Simulation summary

Within rigid-ion Morse (force field), SiSnO4 [Cmmm, orthorhombic] is found to have a volume of 10 Å³ per atom.

Within PBEsol, LaYCo4Cu4As4 [Pm] is found to have a net moment of 0.1 μB per atom.

AgLi3H8N4 [I-4, tetragonal] (biaxially strained by +3% in the (001) plane) was studied in AM05, where its calculated band gap equals 1.8 eV.

CuAu-ordered InGaSb2 was studied in PBE (remark: doubtful), where its shear modulus (Hill average) equals 21.48 GPa, its Young's modulus (Hill average) equals 54.69 GPa, its Poisson's ratio (Hill average) equals 0.273, its Vickers hardness (empirical estimate) equals 3.243 GPa, its longitudinal speed of sound in a polycrystal equals 3.586 km/s and its transverse speed of sound in a polycrystal equals 2.003 km/s.